At the rev-vdW-DF2 level, ScCp3 adsorbed on Al/Sc-terminated Al3Sc(111) precovered with 10.3 Sc per nm² (2.03 nm² cell) (remark: an adsorbed state may be short-lived; it may split as it lands) shows a largest C-H bond length inside the adsorbate of 1.23 Å.